Computed values

- monoclinic HfO2 [P21/c], N on O's site next to interstitial H, on the O site with 3 Hf neighbours at a mean 2.08 Å, net spin 1 μB at charge +3 and 0 μB at charge +2, in a metastable form at charge +3: DFT-HSE06 (remark: it has rearranged away from the named sites; one charge is never the lowest (negative U); the pair isn't bound at some charges; the host also self-traps holes; from an extrapolated curve; such barriers missed their lab check, and real ones can be far lower) activation barrier for capture of a hole at charge +2, Marcus model 0.12 eV
- diamond cubic Si, nearest-neighbor As_Si–C_Si pair, total magnetic moment 1 μB for q = 0 and 0 μB for q = -1: DFT-r2SCAN (remark: the pair isn't bound at some charges; such barriers missed their lab check, and real ones can be far lower) Marcus activation energy for electron capture by the defect in charge state 0 0.00 eV, activation barrier for capture of a hole at charge -1, Marcus model 0.64 eV
- beta-Si3N4 [P63/m], Ta on Si's site, net spin 0 μB at charge +1 and 1 μB at charge 0: HISS (remark: such barriers missed their lab check, and real ones can be far lower) Marcus activation energy for electron capture by the defect in charge state +1 1.75 eV, classical barrier for hole capture at charge state 0 (configuration-coordinate diagram) 2.46 eV, activation barrier for capture of a hole at charge 0, Marcus model 2.36 eV